First-principles data

According to r2SCAN+rVV10, the reaction MoO2Cl2 → MoOCl2* + O* at a full inhibitor layer of phenol (bound by phenol → C6H5O* + ½ H2; 2.6 per nm²) on bare Mo(110) (1.54 nm² cell) (remark: not checked against measurements) has a reaction energy (from the separated reactants to the adsorbed products) of -1.57 eV.